First-principles data

Crystal & Space group & Theory & Remark & Result \\
\hline
LiAlO$_{2}$ & R$\bar{3}$m, no. 166 & DFT-LDA & doubtful: the cell is unstable against strain in DFT & elastic stiffness constant C$_{11}$ 307.6 GPa; elastic stiffness constant C$_{12}$ 78.04 GPa; elastic stiffness constant C$_{13}$ 36.93 GPa; elastic stiffness constant C$_{33}$ 447.1 GPa; elastic stiffness constant C$_{44}$ -42.95 GPa \\
cuprite-type Ag$_{2}$O & - & DFT (PBEsol) & - & elastic stiffness constant C$_{11}$ 89.49 GPa; elastic stiffness constant C$_{12}$ 87.20 GPa; elastic stiffness constant C$_{44}$ -2.13 GPa \\